[rev-vdW-DF2] α-SnSe (Pnma, no. 62), shear strain of +1.5% between the [001] and [100] directions: hole effective mass (harmonic mean over directions) = 0.257 m_0, elastic strain energy = 0.291 meV per atom, shear stress component = 0.230 GPa; vs observed: unstrained SnSe (orthorhombic, Pnma): hole mass 0.15 m_e (density-of-states)
[rev-vdW-DF2] Pb2BiTaO6 (Pmm2, no. 25): hole effective mass (harmonic mean over directions) = 1.431 m_0
[PBE+D3] CdSeO4 (Cmcm, no. 63), [100] axis strained uniaxially by +2.25%: hole effective mass (harmonic mean over directions) = 1.753 m_0
[DFT-PBE] GaBP2 (P-4m2): hole effective mass (harmonic mean over directions) = 0.244 m_0, VRH shear modulus G = 81.58 GPa, Hill Young's modulus E_H = 195.8 GPa, elastic modulus C11 = 222.3 GPa, elastic modulus C12 = 30.12 GPa